{"compound": "transition state of the gas-phase addition Mo((CH3)3CN)2Cl2 + HCl → Mo((CH3)3CNH)((CH3)3CN)Cl3", "system": "along the singlet reaction coordinate", "method": "ωB97X-D3(BJ)", "length of the H-Cl bond being cleaved [Å]": 1.49, "Mayer bond order of the scissile hydrogen–chlorine bond": 0.60, "interatomic distance R(Mo-Cl) of the incipient bond [Å]": 2.91, "Mayer bond order of the forming Mo-Cl bond": 0.40, "interatomic distance R(H-N) of the incipient bond [Å]": 1.38, "Mayer bond order of the forming H-N bond": 0.26}
{"compound": "the transition state of the gas-phase protolysis W(NH2)2Cl4 + NH3 → W(NH2)3Cl3 + HCl", "system": "singlet path, step 2 of 2", "method": "ωB97X-D3(BJ)", "H-Cl bond distance (bond that forms during the reaction) [Å]": 1.45, "H-Cl Mayer bond order (bond formed by the reaction)": 0.69}
{"compound": "the transition state of the gas-phase silylation IrCl(CO)3 + SiH2Cl2 → Ir(SiHCl2)(CO)3 + HCl", "system": "singlet path, step 1 of 2", "method": "ωB97X-D3(BJ)", "H-Cl bond distance (bond that forms during the reaction) [Å]": 2.94, "H-Cl Mayer bond order (bond formed by the reaction)": 0.00}
{"compound": "entrance-channel complex of gas-phase protonolysis, MoOCl3 + (CH3)3CNH2 → MoO((CH3)3CNH)Cl2 + HCl", "system": "doublet spin state", "method": "ωB97X-D3(BJ)", "H-Cl bond distance (bond that forms during the reaction) [Å]": 2.52, "H-Cl Mayer bond order (bond formed by the reaction)": 0.03}
{"compound": "activated complex in the gas-phase protolytic reaction between GeCl4 and PH3 that yields GeCl3PH2 and HCl", "system": "along the singlet reaction coordinate", "method": "ωB97X-D3(BJ)", "interatomic distance R(H-Cl) of the incipient bond [Å]": 1.82, "Mayer bond order of the forming H-Cl bond": 0.26}
{"compound": "activated complex in the gas-phase protolytic reaction between GeCl3OH and H2O that yields GeCl2(OH)2 and HCl", "system": "along the singlet reaction coordinate", "method": "ωB97X-D3(BJ)", "interatomic distance R(H-Cl) of the incipient bond [Å]": 1.72, "Mayer bond order of the forming H-Cl bond": 0.36}
{"compound": "activated complex in the gas-phase protolytic reaction between SnCl4 and CH3CH2OH that yields Sn(CH3CH2O)Cl3 and HCl", "system": "along the singlet reaction coordinate", "method": "ωB97X-D3(BJ)", "interatomic distance R(H-Cl) of the incipient bond [Å]": 1.44, "Mayer bond order of the forming H-Cl bond": 0.67}
{"compound": "activated complex in the gas-phase protolytic reaction between MoOCl3 and N2H4 that yields MoO(NH2NH)Cl2 and HCl", "system": "doublet reaction channel", "method": "ωB97X-D3(BJ)", "interatomic distance R(H-Cl) of the incipient bond [Å]": 1.70, "Mayer bond order of the forming H-Cl bond": 0.44}
{"compound": "activated complex in the gas-phase protolytic reaction between RuCl2(CO)3 and CH3OH that yields Ru(CH3O)Cl(CO)3 and HCl", "system": "along the singlet reaction coordinate", "method": "ωB97X-V", "interatomic distance R(H-Cl) of the incipient bond [Å]": 1.30, "Mayer bond order of the forming H-Cl bond": 0.91}
{"compound": "gas-phase silyl group transfer between CrO2Cl2 and SiHCl3 producing CrO2(SiCl3)Cl and HCl", "method": "ωB97X-D3(BJ)", "newly formed H–Cl bond distance in product 2 [Å]": 1.28, "BO_Mayer(H–Cl) of the new bond in product 2": 0.99}
{"compound": "activated complex in the gas-phase protolytic reaction between SiCl4 and CH3C(O)OH that yields SiCl3OC(CH3)(O) and HCl", "system": "along the singlet reaction coordinate", "method": "ωB97X-D3(BJ)", "interatomic distance R(H-Cl) of the incipient bond [Å]": 1.61, "Mayer bond order of the forming H-Cl bond": 0.47}